We ran r2SCAN meta-GGA on an O atom (bonded to 3 Ga; 2.42 Å from the defect) (the higher in shift of 2 such) at an O vacancy holding one H (charge -1; as H on metal; the missing O was bonded to 3 Ga; nearest metals Ga at 1.3 Å, Ga at 1.8 Å, Ga at 2.5 Å, Ga at 3.0 Å and Ga at 3.1 Å) in amorphous Ga2O3 (a-Ga2O3) (remark: not checked against measurements; a learned potential made the glass; metals trap two of the electrons, and in HSE06 such forms are almost never as stable as charge +1; without the cell's charged background, about 0.2 eV higher per unit of positive charge; with the core hole its sign may differ) and found that its O 1s BE shift (initial state only) vs. mean O BE of the defect-free film is 0.47 eV and its initial-state oxygen 1s core-electron binding energy minus that of the same atom without the defect is 0.51 eV.